formula	case	theory	remark	reaction energy of the ligand's uptake [eV]
fluorinated (-111) surface of monoclinic ZrO2 with 18.0 F atoms per nm²	reaction Zr(NMe2)2* + F* + Ga(NMe2)3(g) → Zr(NMe2)3* + GaF(NMe2)2(g) at a top Zr atom (originally bonded to 6 F; already out on the surface, 6.4 Å from its lattice site), rebuilt surface geometry, in-plane cell area 1.33 nm²	RPBE//r2SCAN+rVV10	not checked against measurements; includes a rearrangement of the surface; the last uptake includes an O atom's return to its site; the surface has many rebuilt forms, and lower ones may exist; the surface is metastable, as it has a lower form	0.08
β-ZrF4 (-111) facet	reaction ZrBr3* + F* + SiBr4(g) → ZrBr4* + SiFBr3(g) at a top Zr atom (originally bonded to 6 F), in-plane supercell area: 1.80 nm2	ωB97M-V//r2SCAN+rVV10	not checked against measurements; a state may be metastable	0.29
ZnF2(101)	reaction Zn(acac)* + F* + Sn(acac)2(g) → Zn(acac)2* + SnF(acac)(g) at a top Zn atom (originally bonded to 5 F), 1.32 nm² cell	rev-vdW-DF2//r2SCAN+rVV10	not checked against measurements; a state may be metastable	-0.35
six-coordinate site of α-AlF3(01-12)	reaction Al* + F* + Hacnac(g) → Al(acnac)* + HF(g) (acnac = 4-iminopent-2-en-2-olate) at a top Al atom (originally bonded to 6 F), in-plane supercell area: 1.92 nm2	ωB97M-V//r2SCAN+rVV10	not checked against measurements	-1.10
(0001) surface of GaN with an Cl : top-Ga ratio of 3 : 4	reaction Ga(dmae)* + Cl* + Hdmae(g) → Ga(dmae)2* + HCl(g) (dmae = 2-dimethylaminoethoxide) at a top Ga atom (originally bonded to 3 N and 2 Cl), in-plane supercell area: 1.05 nm2	rev-vdW-DF2//r2SCAN+rVV10	not checked against measurements; a state may be metastable; crowded by its periodic images; the polar slab has an unscreened field	0.45
fluorinated (110) surface of rutile SnO2 bearing 9.3 F atoms per nm²	reaction Sn(C2H5)3* + F* + Zn(C2H5)2(g) → Sn(C2H5)4* + ZnF(C2H5)(g) at a top Sn atom (originally bonded to 5 O and 1 F), in-plane supercell area: 1.29 nm2	r2SCAN+rVV10	not checked against measurements; a state may be metastable; sensitive to the slab's thickness	1.29
SnF4(001)	reaction SnH* + F* + SiH4(g) → SnH2* + SiH3F(g) at a top Sn atom (originally bonded to 6 F), in-plane supercell area: 1.65 nm2	r2SCAN+rVV10	not checked against measurements; a state may be metastable	-0.59
HfF4(100)	reaction Hf(dmae)* + F* + Hdmae(g) → Hf(dmae)2* + HF(g) (dmae = 2-dimethylaminoethoxide) at a top Hf atom (originally bonded to 6 F), in-plane supercell area: 1.52 nm2	HSE06-D3(BJ)//r2SCAN+rVV10	not checked against measurements; a state may be metastable	0.15
(01-12) GaF3 at the fivefold site	reaction Ga(SCH3)* + F* + CH3SH(g) → Ga(SCH3)2* + HF(g) at a top Ga atom (originally bonded to 5 F), in-plane supercell area: 2.01 nm2	rev-vdW-DF2//r2SCAN+rVV10	not checked against measurements; a state may be metastable	-0.13
AgCl(100)	reaction Ag(py)* + pyridine(g) → Ag(py)2* (py = pyridine) at a top Ag atom (originally bonded to 4 Cl), 1.81 nm² cell	r2SCAN+rVV10	not checked against measurements; a state may be metastable; the whole slab distorted, so it may not be the real surface	-0.76
bare β-Ga2O3(010)	reaction Ga* + Hacnac(g) → Ga(acnac)* + H* (on O) (acnac = 4-iminopent-2-en-2-olate) at a top Ga atom (originally bonded to 3 O), 1.37 nm² cell	RPBE//r2SCAN+rVV10	not checked against measurements; the surface is metastable, as it has a lower form	-2.35
(100) ScF3 at the fivefold site	reaction Sc(NH2)2* + F* + NH3(g) → Sc(NH2)3* + HF(g) at a top Sc atom (originally bonded to 5 F), in-plane supercell area: 1.62 nm2	ωB97M-V//r2SCAN+rVV10	not checked against measurements; a state may be metastable; includes a rearrangement of the surface	1.50